We ran rev-vdW-DF2 on the band of the antisymmetric C-H stretch of CH3 bonded to Si (6 modes per cell) at the reacting site before the step O-SiMe3* + SiH2Cl2 → O-SiH2Cl* + SiMe3Cl (earlier: SiMe3(NMe2) binds at O-H and loses NMe2 as HNMe2) on hydroxylated α-cristobalite SiO2(101) (single silanols, 4.9 OH/nm²) (A_cell = 1.6 nm²) and found that its mean length of the stretching bonds is 1.103 Å.